Calculated properties

According to RPBE//r2SCAN+rVV10, the reaction AlMe3 → AlMe2* + Me* (dissociative adsorption) on non-crystalline InGaZnO4 with an adsorbate-free surface (periodic cell with a 1.16 nm² cross section) (remark: not checked against measurements; one patch of a glass that a learned potential made) has an adsorption energy E_ads of the reactant (negative = exothermic) of -1.04 eV, a relative energy of the product (non-interacting reactants taken as zero) of -1.60 eV and a reaction energy (from the separated reactants to the product, at the best site found) of -2.43 eV.
At the rev-vdW-DF2//r2SCAN+rVV10 level, the etch step (*Si)2(*SiBr)SiBr + Br2(g) → (*Si)(*SiBr)SiBr2 + *SiBr (Br2 breaking the Si-Si back bond) on (2×1) Si(100) with Br on every dimer atom, one each (lateral cell area of 1.18 nm²) (remark: not checked against measurements) shows an E_ads before reaction (negative = bound) of -0.20 eV and an energy change from the separated reactants to the product of 0.02 eV.
According to HSE06-D3(BJ)//r2SCAN+rVV10, the etch step (*O)2SiF(OH) + HF(g) → (*O)SiF2(OH) + *OH (HF breaking the Si-O back bond) on α-quartz SiO2(0001) with 9.7 geminal silanols per nm² (1.44 nm² cell) (remark: not checked against measurements) has an E_ads before reaction (negative = bound) of -0.52 eV, an energy change from the separated reactants to the product of 0.03 eV and an E_rxn at the lowest-energy site found, separated reactants → product of -0.22 eV.
At the RPBE//r2SCAN+rVV10 level, the reaction SiCl2(g) → SiCl2* (addition to dangling bonds; the Si atom bridges the two sites) at an atom of a step's edge and a top atom bonded to it (bare Si and bare C) on otherwise H-covered 4H-SiC(000-1) with bilayer steps (2.62 nm² cell) (remark: not checked against measurements; one of the step's bonds has already formed) shows an E_ads before reaction (negative = bound) of -1.01 eV.
At the HSE06-D3(BJ)//r2SCAN+rVV10 level, the reaction SiHCl3(g) → SiHCl2* + Cl* (dissociative adsorption) at the two atoms of one dimer (bare Si and bare Si) on H-covered silicon (001) surface with 2×1 periodicity, apart from the reaction site, containing one Sb atom in the nearest like top-layer site not bonded to the reaction site (hydrogen-free antimony atom, 2.36 nm² lateral cell) (remark: not checked against measurements) shows an E_ads before reaction (negative = bound) of -0.55 eV and an energy change on going from the separated reactants to the product of -2.65 eV.
According to rev-vdW-DF2//r2SCAN+rVV10, the etch step PF3(g) → F (on 1 Al) + PF2 (on 1 Al and 1 O) (PF3 breaking its P-F bond) on clean alpha-Al2O3 (0001) (periodic slab with a lateral area of 1.37 nm²) (remark: not checked against measurements) has an adsorption energy E_ads before reaction (negative = exothermic) of -0.73 eV and an E_rxn (product minus isolated reactants) of -1.97 eV.
According to rev-vdW-DF2//r2SCAN+rVV10, the reaction C2H2(g) → C2H2* (addition to dangling bonds; one C atom bonds to each site) at neighbouring atoms of two dimers in one row (bare Ge and bare Ge) on adsorbate-free Si(001)-(2×1) (2.36 nm² slab cell) (remark: not checked against measurements) has an E_ads before reaction (negative = bound) of -0.48 eV.
According to rev-vdW-DF2//r2SCAN+rVV10, the reaction N-MoF5* + N2H4 → N-MoF4(NHNH2)* + HF (co-reactant's ligand exchange; following N-H* + MoF6 → N-MoF5* + HF; the grafted Mo is bonded to one N of the surface; one surface proton has also moved) on β-Si3N4(0001) with 6.0 NH2 and 6.0 NH per nm² (1.50 nm² cell) (remark: not checked against measurements) has an E_ads before reaction (negative = bound) of -0.61 eV, a reaction energy after desorption of the gaseous product, relative to the separated reactants of 0.06 eV, a best-site reaction energy including product desorption, from separated reactants to separated products (best of the sites found) of 0.03 eV, a reaction energy excluding product desorption (separated reactants to adsorbed products) of -0.60 eV and an energy of desorption of the gaseous product of 0.66 eV.
According to r2SCAN+rVV10, the reaction NH3(g) + H* → NH2* + H2(g) (exchange with a surface group; the molecule's H atom bonds to the surface group's H atom, and the rest of the molecule stays on the surface) at a surface Al atom on otherwise clean AlN(10-10) surface (1.23 nm² slab cell) (remark: not checked against measurements) has an E_ads before reaction (negative = bound) of -2.10 eV, a reaction energy after desorption of the gaseous product, relative to the separated reactants of -0.81 eV, a reaction energy excluding product desorption (separated reactants to adsorbed products) of -1.10 eV and an energy of desorption of the gaseous product of 0.28 eV.
At the rev-vdW-DF2//r2SCAN+rVV10 level, the reaction SiH4(g) → SiH3* + H* (dissociative adsorption; SiH3 goes to the P atom and H to the In atom) at two bonded surface atoms (bare In and bare P) on clean InP(110) (1.47 nm² cell) (remark: not checked against measurements) shows an adsorption energy E_ads of the reactant (negative = exothermic) of -0.33 eV and a relative energy of the product (non-interacting reactants taken as zero) of -0.64 eV.
According to ωB97M-V//r2SCAN+rVV10, the reaction OH* + EtSH → SEt* + H2O (surface group's replacement) on hydroxylated In2O3 (bixbyite) (111), 3.4 bridging OH/nm^2 (1.78 nm² slab cell) (remark: not checked against measurements) has an E_ads before reaction (negative = bound) of -0.84 eV, a reaction energy after desorption of the gaseous product, relative to the separated reactants of -0.67 eV, a reaction energy excluding product desorption (separated reactants to adsorbed products) of -1.41 eV and an energy of desorption of the gaseous product of 0.73 eV.
According to HSE06-D3(BJ)//r2SCAN+rVV10 with a CCSD(T) cluster correction, the etch step (*Ge)(*GeH)2GeH + HF(g) → (*Ge)(*GeH)2GeF + H2(g) (HF replacing H) on H-terminated Ge(110) (one H per surface Ge atom) (periodic slab with a lateral area of 1.36 nm²) (remark: not checked against measurements) has an adsorption energy E_ads before reaction (negative = exothermic) of -0.09 eV, a relative energy of the separated products (separated reactants = 0) of -0.25 eV, a final-state energy relative to the separated reactants (products still adsorbed) of -0.30 eV and a desorption energy E_des of the volatile product of 0.05 eV.
At the RPBE//r2SCAN+rVV10 level, the ligand transfer F* + HBr → Br* + HF, which hands Br to a top Ga atom (originally bonded to 3 F and 2 O) on fluorinated β-Ga2O3(010), with 11.6 F per nm² (1.37 nm² cell) (remark: not checked against measurements; the surface is metastable, as it has a lower form) shows an E_ads before reaction (negative = bound) of 0.01 eV, a ΔEr from isolated reactants to desorbed products of -0.39 eV, an E(adsorbed products) − E(separated reactants) of -0.80 eV and a ΔE_des of the gaseous product of 0.42 eV.
At the HSE06-D3(BJ)//r2SCAN+rVV10 level, the ligand transfer O* + Hacnac → O-H* + acnac* (acnac = 4-iminopent-2-en-2-olate), which hands acnac to a top Zr atom (originally bonded to 6 O) on bare monoclinic ZrO2(-111) (1.33 nm² cell) (remark: not checked against measurements) shows an E_ads before reaction (negative = bound) of -2.14 eV, an energy change from the separated reactants to the product of -2.16 eV and a reaction energy (from the separated reactants to the product, in the surface's lowest form found) of -2.46 eV.
At the r2SCAN+rVV10 level, the reaction O-H* + Hf(NMe2)4 → O-Hf(NMe2)3* + HNMe2 (first ligand exchange) on hydroxylated MgO(111), with 13.1 bridging OH per nm² (0.91 nm² cell) (remark: not checked against measurements) shows an E_ads before reaction (negative = bound) of -1.07 eV, a reaction energy after desorption of the gaseous product, relative to the separated reactants of -1.98 eV, a best-site reaction energy including product desorption, from separated reactants to separated products (best of the sites found) of -2.05 eV and a reaction energy excluding product desorption (separated reactants to adsorbed products) of -1.98 eV.
At the r2SCAN+rVV10 level, the etch step SOCl2(g) → Cl (on 2 Hf) + SOCl (on 2 Hf and 1 O) (SOCl2 breaking its S-Cl bond) on bare m-HfO2(001) surface (lateral cell area of 1.06 nm²) (remark: not checked against measurements; the surface is metastable, as it has a lower form) shows an E_ads before reaction (negative = bound) of -1.48 eV and an energy change from the separated reactants to the product of -3.38 eV.